compound & symmetry & functional & excess enthalpy over a mechanical mixture of P4/mmm MoMn2Pt and P4/mmm WMn2Pt [meV per atom] & VRH Poisson's ratio & polycrystalline longitudinal sound velocity [km/s] & polycrystalline transverse sound velocity [km/s] & Debye characteristic temperature from elastic data [K] \\
\hline
MoW2Mn6Pt3 & C2/m & DFT-PBEsol & 0.004 & 0.270 & 5.715 & 3.208 & 453.2 \\
Mo2WMn6Pt3 & C2/m & DFT-PBEsol & -0.023 & 0.269 & 5.830 & 3.279 & 463.4 \\